First-principles data

Formula	System	Method	Remark	Result
perovskite-type BaTiO$_3$ co-doped on the Ba sublattice with 1 Bi and 1 Li per 8 formula units	lowest-energy arrangement found, stress-free relaxation, SG P4mm, pseudocubic axes chosen so a ≤ b ≤ c, single domain at 0 K with strain fixed	LDA	the same calculation in r2SCAN+rVV10 missed its lab check; the cell is polar, so this may be a frozen ferroelectric's response	large-signal permittivity along b over ±1 MV/cm 116; P$_{ind}$ along b at 1 MV/cm 10.14 μC cm⁻²; energy storage density at 1 MV/cm along b 4.47 J/cm³
periodic (101) heterostructure of rutile-structured TiO$_2$ and HfO$_2$	1 and 3 cation planes in turn, stress-free, space group Pc, the ideal rutile cell's axes, single domain at 0 K and fixed strain	r2SCAN+rVV10 with PBEsol's Born charges and ε∞	this method missed its lab check; the cell is polar, so this may be a frozen ferroelectric's response; undoped rutile TiO2 comes out much too soft	k value normal to the layers between fields of ±1 MV/cm 33.0; out-of-plane polarisation induced by a field of 1 MV/cm 2.84 μC cm⁻²; stored energy density ∫E dP from 0 to 1 MV/cm normal to the layers 1.42 J/cm³
C-doped rutile TiO$_2$ (1 C replacing Ti in 16 formula units)	stress-free, space group Cm, the ideal rutile cell's axes a ≤ b, single domain at 0 K and fixed strain	r2SCAN+rVV10 with PBEsol's Born charges and ε∞	this method missed its lab check; the cell is polar, so this may be a frozen ferroelectric's response; undoped rutile TiO2 comes out much too soft	effective k value along c over ±1 MV/cm 153; induced polarisation along the c axis at 1 MV/cm 13.50 μC cm⁻²; dielectric energy density at an applied field of 1 MV/cm in the c direction 5.98 J/cm³
periodic anatase TiO$_2$/GeO$_2$ (001) heterostructure	2+1 cation planes per period, relaxed, C2/c, ideal anatase axes a ≤ b, single-domain at 0 K, no strain relaxation under field	LDA	the same calculation in r2SCAN+rVV10 missed its lab check	k value normal to the layers between fields of ±1 MV/cm 15.1; out-of-plane polarisation induced by a field of 1 MV/cm 1.25 μC cm⁻²; stored energy density ∫E dP from 0 to 1 MV/cm normal to the layers 0.63 J/cm³
perovskite SrHfO3 with 1 Zn for Sr in 8 formula units	stress-free, space group Pm, pseudocubic axes a ≤ b ≤ c, single domain at 0 K and fixed strain	r2SCAN+rVV10 with PBEsol's Born charges and ε∞	not checked against measurements	effective k value along c over ±1 MV/cm 24.8; induced polarisation along the c axis at 1 MV/cm 2.11 μC cm⁻²; dielectric energy density at an applied field of 1 MV/cm in the c direction 1.05 J/cm³
a (001) superlattice of rock-salt MgO and ZnO	2 and 2 cation planes in turn, stress-free, space group P4/nmm, pseudocubic axes a ≤ b, single domain at 0 K and fixed strain	r2SCAN+rVV10 with PBEsol's Born charges and ε∞	not checked against measurements; r2SCAN+rVV10 misses the rise in permittivity seen in real (Be,Mg)O films	k value normal to the layers between fields of ±1 MV/cm 13.5; out-of-plane polarisation induced by a field of 1 MV/cm 1.11 μC cm⁻²; stored energy density ∫E dP from 0 to 1 MV/cm normal to the layers 0.55 J/cm³
perovskite BaTiO$_3$ with 1 Bi and 1 K for Ba per 8 formula units	lowest-energy ordering found, stress-free Cm structure, pseudocubic setting with a ≤ b ≤ c, clamped single-domain response at 0 K	r2SCAN+rVV10 with PBEsol's Born charges and ε∞	this method missed its lab check; functionals give different space groups; the cell is polar, so this may be a frozen ferroelectric's response	large-signal permittivity along b over ±1 MV/cm 134; induced dipole moment per unit volume along b at 1 MV/cm (dielectrically stiffer sense) 10.28 μC cm⁻²; stored energy density U under an electric field of 1 MV/cm in the less polarizable sense along b 3.93 J/cm³; ΔP$_b$ from 0 to 1 MV/cm (E ∥ b, softer sense) 13.28 μC cm⁻²; energy-storage density W at E = 1 MV/cm (E ∥ b, softer polarity) 4.21 J/cm³
periodic anatase TiO$_2$/SiO$_2$ (001) heterostructure	5 and 1 cation planes in turn, stress-free, space group C2, the ideal anatase cell's axes a ≤ b, single domain at 0 K and fixed strain	LDA	the same calculation in r2SCAN+rVV10 missed its lab check; functionals give different space groups	k value normal to the layers between fields of ±1 MV/cm 18.4; out-of-plane polarisation induced by a field of 1 MV/cm 1.54 μC cm⁻²; stored energy density ∫E dP from 0 to 1 MV/cm normal to the layers 0.77 J/cm³
rutile-type TiO$_2$ with 1 Dy and 1 Ta substituted on the Ti sublattice per 16-formula-unit cell	most stable configuration found, fully relaxed cell, monoclinic Cm, parent rutile axes with a ≤ b, monodomain, constant strain, T = 0 K	r2SCAN+rVV10 with PBEsol's Born charges and ε∞	this method missed its lab check; the rutile cell can't hold a distortion that may lower it; functionals disagree on how polar it is; the cell is polar, so this may be a frozen ferroelectric's response; undoped rutile TiO2 comes out much too soft	large-signal permittivity along b over ±1 MV/cm 238; induced dipole moment per unit volume along b at 1 MV/cm (dielectrically stiffer sense) 19.75 μC cm⁻²; stored energy density U under an electric field of 1 MV/cm in the less polarizable sense along b 7.96 J/cm³; ΔP$_b$ from 0 to 1 MV/cm (E ∥ b, softer sense) 22.27 μC cm⁻²; energy-storage density W at E = 1 MV/cm (E ∥ b, softer polarity) 9.00 J/cm³
perovskite-type SrZrO$_3$ co-doped on the Zr sublattice with 1 Mg and 1 W per 8 formula units	lowest-energy arrangement found, stress-free relaxation, SG P$\bar{1}$, pseudocubic axes chosen so a ≤ b ≤ c, single domain at 0 K with strain fixed	GGA-PBEsol	not checked against measurements	large-signal permittivity along b over ±1 MV/cm 48.6; P$_{ind}$ along b at 1 MV/cm 4.21 μC cm⁻²; energy storage density at 1 MV/cm along b 2.02 J/cm³
periodic anatase TiO$_2$/GeO$_2$ (100) heterostructure	2 and 2 cation planes in turn, stress-free, space group Pmna, the ideal anatase cell's axes, single domain at 0 K and fixed strain	r2SCAN+rVV10 with PBEsol's Born charges and ε∞	this method missed its lab check	k value normal to the layers between fields of ±1 MV/cm 20.3; out-of-plane polarisation induced by a field of 1 MV/cm 1.71 μC cm⁻²; stored energy density ∫E dP from 0 to 1 MV/cm normal to the layers 0.85 J/cm³
BaTiO$_3$ perovskite (1 Zn_Ti + 1 O vacancy per 8 f.u.)	lowest-energy ordering found, stress-free Cm structure, pseudocubic setting with a ≤ b ≤ c, clamped single-domain response at 0 K	GGA-PBEsol	the same calculation in r2SCAN+rVV10 missed its lab check; seems to include a switch that may be irreversible; the cell is polar, so this may be a frozen ferroelectric's response	large-signal permittivity along b over ±1 MV/cm 187; induced dipole moment per unit volume along b at 1 MV/cm (dielectrically stiffer sense) 5.65 μC cm⁻²; stored energy density U under an electric field of 1 MV/cm in the less polarizable sense along b 2.50 J/cm³; ΔP$_b$ from 0 to 1 MV/cm (E ∥ b, softer sense) 27.24 μC cm⁻²; energy-storage density W at E = 1 MV/cm (E ∥ b, softer polarity) 2.55 J/cm³